Simulation summary

When Te on the Sb site (TeSb) in ordered InP₀.₅As₀.₂₅Sb₀.₂₅ (P-42m) (1 in 4) is calculated with PET-OMat-S (machine-learned potential), the substitution energy is -0.5 eV.
We ran GGA-PBE on a (100) thin film of Ge₂Si₂TaW (about 8 Å thick (on the ordered crystal's own axes), with Zr for the outermost Ge) and found that its mean distance to the nearest neighbour is 2.674 Å, its height between the outermost atoms is 7.316 Å and its distance from a replaced site to the nearest atom of the rest of the film is 2.758 Å.
We ran GGA-PBE on hexagonal SeZn(10-10) (7.0 Å film) and found that its calculated band gap is 1.8 eV. Measurements on bulk SeZn (wurtzite, P63mc) find a band gap of 2.8 eV.
We ran GGA-PBEsol on CNZr₂(10-10) (R-3m) (4.7 Å film) and found that its work function is 4.1 eV.
When the (010) surface of Fe2Co2PtNi (Amm2) (3.6 Å film) is calculated with r²SCAN, the calculated band gap is 0.0 eV.
When the (10-10) surface of TaN (P-62m) (15.1 Å film) is calculated with GGA-PBEsol (remark: doubtful: it includes the strain energy of another functional's geometry), the surface energy is 3.7 J/m2.
When the (11-20) surface of CdHgTe2 (R3m) (4.7 Å film) is calculated with r²SCAN, the electron affinity is 3.5 eV.
When a neutral K-on-Rb antisite (site 1 of 2) in Rb3K3Au2O2 (P-4m2) (30-atom cell, from the pure elements) is calculated with DFT-LDA (remark: doubtful: it includes the strain energy of another functional's geometry), the formation energy is 0.0 eV.
We ran DFT-LDA on a sheet of Si2CO2 (I-4m2) (1 layer) and found that its formation energy is -1.7 eV/atom.
We ran MACE-MPA-0+D3(BJ) (machine-learned potential) on N on the O site (NO) (site 5 of 5) in Ag₂Nb₄O₁₁ (R3c) (1 in 22) and found that its substitution energy is 4.1 eV.
We ran GGA-PBE on AsPTa(100) (C2/m) (8.0 Å film) and found that its work function is 5.0 eV.
When Ni substituting for Cu in SrCuP (P63/mmc) (12.5% Ni) is calculated with GGA-PBEsol, the lattice constant a is 4.034 Å, the lattice constant c is 8.493 Å, the mean distance from the doped site to its 3 nearest neighbours is 2.283 Å and the change in volume per atom is -0.527 %.
We ran GGA-PBE on MoO₈Ta₂V (Cm) and found that its density of states within about 0.4 eV of the Fermi level is 0.300 states/eV per atom, its spin polarisation near the Fermi level is -0.39 % and its largest spin moment on one atom is 1.528 μB.
We ran DFT-LDA on a free-standing 2D crystal of GeIn₂Te₄ and found that its density of states within about 0.4 eV of the Fermi level is 0.297 states/eV per atom.
When neutral antisite Al on the In sublattice (AlIn) in ordered Sc₀.₄In₀.₄Al₀.₂N (C2/m) (30-atom cell) is calculated with WC, the calculated widest gap near the Fermi level is 1.522 eV and the calculated gap between filled and empty levels is 1.522 eV.
We ran GGA-PBEsol on MnS(110) (Fm-3m) (8.5 Å film) and found that its density of states within about 0.2 eV of the Fermi level is 0.727 states/eV per atom, its spin polarisation near the Fermi level is -44.24 % and its largest spin moment on one atom is 4.040 μB.